DFT results

Q: What does RPBE + harmonic transition-state theory on rescaled rev-vdW-DF2 geometries and vibrations give for subsurface N migration toward the (111) surface of Ir (adsorbate density 10.3 N nm⁻² (6/cell), subsurface-to-surface path of the weakest-bound atom between its lowest-energy sites, initial depth up to 2.15 Å, remaining adsorbates on the surface) (remark: not checked against measurements)?
A: The base-10 logarithm of the rate constant in s⁻¹ at 200 °C is -5.4, the base-10 logarithm of the rate constant in s⁻¹ at 300 °C is -2.1 and the base-10 logarithm of the rate constant in s⁻¹ at 400 °C is 0.1.

Task: estimate the rev-vdW-DF2 result for the SiICH₃ adsorbate on the Si/Ti-terminated Ti₅Si₃(0001) facet (remark: this method missed its lab check; the program warned about an electronic state).
Answer: formation energy relative to CH₄(g), SiH₄(g), HI(g) and H₂(g) -2.48 eV